Formula	Symmetry	Method	Result
tetragonal Mn4Pd3Au8	No. 123	r²SCAN	average volume of manganese atoms by Bader partitioning 11.5 Å³; average volume of palladium atoms by Bader partitioning 16.4 Å³; average volume of gold atoms by Bader partitioning 19.9 Å³
monoclinic CaYbAt4	No. 10	r2SCAN+rVV10	average volume of calcium atoms by Bader partitioning 15.0 Å³; average volume of ytterbium atoms by Bader partitioning 18.7 Å³; average volume of astatine atoms by Bader partitioning 55.2 Å³
orthorhombic Ba6SbSe4	No. 63	r2SCAN+rVV10	average volume of barium atoms by Bader partitioning 31.4 Å³; average volume of antimony atoms by Bader partitioning 62.3 Å³; average volume of selenium atoms by Bader partitioning 43.4 Å³
rhombohedral ScHf3Mo8	No. 160	r²SCAN	average volume of scandium atoms by Bader partitioning 11.0 Å³; average volume of hafnium atoms by Bader partitioning 15.2 Å³; average volume of molybdenum atoms by Bader partitioning 19.8 Å³